Q: What does r2SCAN on HSE06 geometries give for interstitial zirconium in m-zirconium oxide (charge -1, spin 1/2, about C1 symmetry, nucleus: Zr with 7 O at 2.14 to 2.31 Å and 1 Zr at 2.67 Å, with the most spin) (remark: hardly checked against measurements for such a metal; much of the isotropic part may be the PAW potential's error; the isotropic part is numerically unsure by about 3 MHz; the orbital term is left out, and may be large; the isotropic part lacks core polarization; in a test radical the isotropic part was over 25% off the all-electron value)?
A: The ⁹¹Zr Fermi contact term A_iso is -20.2 MHz.